G₀W₀@r2SCAN predicts that Ag₃Zn₅Al₃ (#156) (start: r²SCAN) has a hot-hole lifetime at 2 eV (G0W0) of 13.9 fs, an inelastic mean free path (IMFP) of 2 eV holes from G₀W₀ of 13.3 nm and a hot-electron inelastic mean free path at 5 eV calculated with G0W0 of 4.3 nm.